Ir₂Rh₂CoCa₂B₄ in Fmmm
functional: DFT (r2SCAN)
B 2p PDOS per atom integrated over occupied states: 2.5
occupied B 2p band center relative to the Fermi level: -3.85 eV

C₂H₈Br₂N₂Zn in Ima2
functional: r2SCAN+rVV10
N 2p PDOS per atom integrated over occupied states: 4.1
normalized first moment of the occupied N 2p projected density of states about the VBM: -5.41 eV
H 1s PDOS per atom integrated over occupied states: 0.6
normalized first moment of the occupied H 1s projected density of states about the VBM: -5.53 eV
Zn 3d PDOS per atom integrated over occupied states: 10
normalized first moment of the occupied Zn 3d projected density of states about the VBM: -5.10 eV

CoRbCl₃ in P6₃/mmc
functional: r2SCAN+U+rVV10
Rb 4p PDOS per atom integrated over occupied states: 6.0
normalized first moment of the occupied Rb 4p projected density of states about the VBM: -9.07 eV
Co 3d PDOS per atom integrated over occupied states: 7.2
normalized first moment of the occupied Co 3d projected density of states about the VBM: -3.01 eV
Cl 3p PDOS per atom integrated over occupied states: 5.6
normalized first moment of the occupied Cl 3p projected density of states about the VBM: -1.95 eV

ordered BaTe₀.₇₅S₀.₂₅ in Pmmm
functional: r2SCAN+rVV10
Ba 5p PDOS per atom integrated over occupied states: 6.0
normalized first moment of the occupied Ba 5p projected density of states about the VBM: -12.51 eV
Te 5s PDOS per atom integrated over occupied states: 1.9
normalized first moment of the occupied Te 5s projected density of states about the VBM: -9.33 eV
Te 5p PDOS per atom integrated over occupied states: 5.4
normalized first moment of the occupied Te 5p projected density of states about the VBM: -1.03 eV

NaB₁₅ in I2₁2₁2₁
functional: DFT (r2SCAN)
B 2p PDOS per atom integrated over occupied states: 2.4
normalized first moment of the occupied B 2p projected density of states about the VBM: -5.22 eV

SrRh3 in R-3m
functional: DFT (r2SCAN)
Rh 4d PDOS per atom integrated over occupied states: 8.4
occupied Rh 4d band center relative to the Fermi level: -2.21 eV

KGdCO₃F₂ in Fddd
functional: DFT (r2SCAN)
K 3p PDOS per atom integrated over occupied states: 6.0
normalized first moment of the occupied K 3p projected density of states about the VBM: -11.30 eV
Gd 5d PDOS per atom integrated over occupied states: 1.1
normalized first moment of the occupied Gd 5d projected density of states about the VBM: -3.96 eV
Gd 4f PDOS per atom integrated over occupied states: 7.1
normalized first moment of the occupied Gd 4f projected density of states about the VBM: -2.52 eV

YNiPd in Imma
functional: DFT (r2SCAN)
Y 4d PDOS per atom integrated over occupied states: 2.1
occupied Y 4d band center relative to the Fermi level: -2.66 eV
Ni 3d PDOS per atom integrated over occupied states: 8.9
occupied Ni 3d band center relative to the Fermi level: -1.62 eV
Pd 4d PDOS per atom integrated over occupied states: 9.3
occupied Pd 4d band center relative to the Fermi level: -3.68 eV

TcAl6 in Cmcm
functional: DFT (r2SCAN)
Tc 4d PDOS per atom integrated over occupied states: 6.6
occupied Tc 4d band center relative to the Fermi level: -2.47 eV
Al 3p PDOS per atom integrated over occupied states: 2.1
occupied Al 3p band center relative to the Fermi level: -4.08 eV

Sn₂CoSr in Cmcm
functional: DFT (r2SCAN)
Co 3d PDOS per atom integrated over occupied states: 8.0
occupied Co 3d band center relative to the Fermi level: -1.51 eV
Sn 5s PDOS per atom integrated over occupied states: 1.5
occupied Sn 5s band center relative to the Fermi level: -7.43 eV
Sn 5p PDOS per atom integrated over occupied states: 3.1
occupied Sn 5p band center relative to the Fermi level: -2.83 eV

Na2Ga2Te3Se in C2
functional: r2SCAN+rVV10
Ga 4s PDOS per atom integrated over occupied states: 1.1
normalized first moment of the occupied Ga 4s projected density of states about the VBM: -6.85 eV
Ga 4p PDOS per atom integrated over occupied states: 1.9
Te 5s PDOS per atom integrated over occupied states: 1.7
normalized first moment of the occupied Te 5s projected density of states about the VBM: -10.50 eV
Te 5p PDOS per atom integrated over occupied states: 4.5

VCeAsO in P4/nmm
functional: DFT (r2SCAN)
As 4s PDOS per atom integrated over occupied states: 1.5
occupied As 4s band center relative to the Fermi level: -11.33 eV
As 4p PDOS per atom integrated over occupied states: 3.8
occupied As 4p band center relative to the Fermi level: -3.33 eV
O 2p PDOS per atom integrated over occupied states: 4.6
occupied O 2p band center relative to the Fermi level: -4.78 eV

SnInSrH in P3m1
functional: r2SCAN+rVV10
Sn 5p PDOS per atom integrated over occupied states: 3.4
normalized first moment of the occupied Sn 5p projected density of states about the VBM: -2.09 eV
H 1s PDOS per atom integrated over occupied states: 1.3
normalized first moment of the occupied H 1s projected density of states about the VBM: -4.56 eV

La4Pd3Al in Pmm2
functional: DFT (r2SCAN)
La 5d PDOS per atom integrated over occupied states: 2.1
occupied La 5d band center relative to the Fermi level: -1.94 eV
La 4f PDOS per atom integrated over occupied states: 0.1
occupied La 4f band center relative to the Fermi level: -1.90 eV
Pd 4d PDOS per atom integrated over occupied states: 9.2
occupied Pd 4d band center relative to the Fermi level: -3.37 eV

FeC₂O₄·2H₂O in C2/c
functional: r2SCAN+U+rVV10
Fe 3d PDOS per atom integrated over occupied states: 6.2
normalized first moment of the occupied Fe 3d projected density of states about the VBM: -3.09 eV
H 1s PDOS per atom integrated over occupied states: 0.4
normalized first moment of the occupied H 1s projected density of states about the VBM: -8.80 eV
C 2p PDOS per atom integrated over occupied states: 1.5
normalized first moment of the occupied C 2p projected density of states about the VBM: -7.00 eV

Pt₂MgP in Pnma
functional: DFT (r2SCAN)
Pt 5d PDOS per atom integrated over occupied states: 9.0
occupied Pt 5d band center relative to the Fermi level: -3.87 eV
P 3p PDOS per atom integrated over occupied states: 3.8
occupied P 3p band center relative to the Fermi level: -5.50 eV